Crystal	Case	Theory	Remark	Ground-state As partial charge from intrinsic atomic orbitals [e]
Al₂O₃ on arsenic-terminated (001) In₀.₅Ga₀.₅As	As atom (bonded to 1 As at 2.44 Å, 1 Al at 2.46 Å, 1 Ga at 2.60 Å and 1 In at 2.70 Å; 4.3 Å from the defect's centre; 1.2 Å into the In0.5Ga0.5As from the interface) at a regular As-As bond with added 2 H (charge +2; 1.1 Å into the In0.5Ga0.5As from the interface) in a stack	hybrid DFT (HSE06)	one small model of the interface; the alloy is an ordered stand-in; atoms move off their sites	-0.14